Simulation summary

Calculations on the gas-phase dissociative ionization e⁻ + HfCl2(OtBu) → HfCl(OtBu) + Cl⁺ + 2 e⁻ with PBE0-D3(BJ)//ωB97X-D3(BJ) (remark: not checked against measurements; the spin-orbit correction may lower a closed shell slightly too much) yield a minimum energy thermochemically required for the reaction at 0 K of 18.25 eV. Calculations on the gas-phase dissociative ionization e⁻ + Te(NHMe)2 → Te(NHMe)⁺ + NHMe + 2 e⁻ with PBE0-D3(BJ)//ωB97X-D3(BJ) (remark: not checked against measurements; a ground state's spin is unsure) yield a minimum energy thermochemically required for the reaction at 0 K of 9.70 eV.